DFT results

| Compound | Symmetry | System | Method | Remark | Result |
|---|---|---|---|---|---|
| monoclinic InCdBiBr₄Cl₂ | C2 | - | PET-OMAD-S (machine-learned potential) | - | polycrystalline shear modulus in the Voigt-Reuss-Hill approximation 5.40 GPa; E_Hill 14.70 GPa; Γ-point frequency of the computational cell's topmost phonon branch 196.4 cm^-1; formation energy referenced to the P312 phases of InCdBiCl₆ and InCdBiBr₆ 1.035 meV atom⁻¹; Voigt-Reuss-Hill Poisson ratio ν_VRH 0.362; polycrystalline longitudinal elastic wave velocity vl 2.338 km s⁻¹ |
| HfTiSi | P-62m | - | PBEsol | - | C33 208.8 GPa; C44 116.9 GPa; Voigt-Reuss-Hill Poisson ratio ν_VRH 0.244; polycrystalline longitudinal elastic wave velocity vl 5.760 km s⁻¹; transverse wave speed cT in a polycrystalline solid 3.352 km s⁻¹; Debye temperature from elastic wave velocities 432.6 K |
| rhombohedral Pb₃CdSnS₅ | R3m | uniaxial [0001] strain of -0.5% | PET-OMat-S (machine-learned potential) | - | volume 25.3 Å³ per atom |
| monoclinic Ag₂SCl₆ | C2/m | - | PBEsol | - | hole effective mass mh* harmonically averaged over directions 1.784 mₑ |
| orthorhombic KSnH | Ama2 | (001) biaxial strain, ε∥ = -3%, ε⊥ = 0 | HSE06 | - | computed electronic band gap 0.86 eV |
| MnMoN2 | P63/mmc | - | HSE06 | not the ground state | lowest ω_opt(Γ) (< 0 if imaginary) 92.66 cm^-1 |
| monoclinic NbCdI₄ | C2/m | - | HSE06+D3(BJ) | - | volume 31.1 Å³ per atom |
| rhombohedral KTlO₂ | R3̄m | - | B3LYP | without LO-TO splitting | highest optical phonon frequency at Γ 427 cm^-1 |
| tetragonal In₃GaAs₄ | P4̄m2 | - | HSE06 | without LO-TO splitting | highest optical phonon frequency at Γ 250 cm^-1 |
| monoclinic KRbAuBr₃I | Pm | - | SevenNet-l3i5 (machine-learned potential) | - | lowest ω_opt(Γ) (< 0 if imaginary) 23.87 cm^-1 |
| tetragonal Ti₄Zn | I4/mmm | under biaxial strain of -2.4% in the (100) plane | PBEsol | - | volume 15.6 Å³ per atom |
| monoclinic HfTiTe₆ | Pm | - | r2SCAN+D3(BJ) | - | volume 28.1 Å³ per atom |